Computed values

[ωB97X-D3(BJ)] gas-phase abstraction from W(CH3)6 by CH3 to form W(CH2)(CH3)5 and CH4: ΔS‡(298 K, 1 bar) relative to separated reactants on the doublet surface = -130.7 J/(mol K), ZPE(TS) − ΣZPE(isolated reactants) for the doublet path = -1.9 kJ/mol
[ωB97X-D3(BJ)] gas-phase reaction MoCp2 + cyclo[NHSiH2NHSiH2] → MoH(cyclo[NSiH2NHSiH2])Cp2, second reactant: a molecular model of a silazane ring of two Si; surface modeled: silicon nitride (remark: a structure keeps a stray imaginary mode): molar activation entropy from infinitely separated reactants along the singlet reaction path at 1 bar and 298 K = -192.0 J/(mol K), ΔZPVE from the separated reactants to the singlet TS = 1.1 kJ/mol